* (1 1 0)-oriented BaPdIn surface (C2/m), 8.8 Å thick: r2SCAN+rVV10 density of states within about 0.2 eV of the Fermi level 0.641 states/eV per atom
* ZrTiSb2 (P21), (100) surface, 11.0 Å film: MS-PBEl density of states within about 0.2 eV of the Fermi level 0.608 states/eV per atom